DFT results

- N_O near the a-Al<sub>2</sub>O<sub>3</sub>/a-InGaZnO<sub>4</sub> interface, 2.5 Å into the a-InGaZnO<sub>4</sub> from interface 1: HSE06 hybrid DFT (remark: one site in one model; a metastable level; the glass itself may hold the carrier; includes a wider rearrangement of the stack; this method missed its lab check) trap energy E<sub>T</sub> − E<sub>V</sub> for the +5/+4 transition, with respect to the a-InGaZnO<sub>4</sub> valence band 2.26 eV
- Cu_Ga near the a-SiO<sub>2</sub>/a-InGaZnO<sub>4</sub> interface, 2.8 Å into the a-InGaZnO<sub>4</sub> from interface 1: HISS (remark: one site in one model; includes a wider rearrangement of the stack; involves a charge at which the stack's own anions bond to each other) trap energy E<sub>T</sub> − E<sub>V</sub> for the +1/-1 transition, with respect to the a-InGaZnO<sub>4</sub> valence band 1.47 eV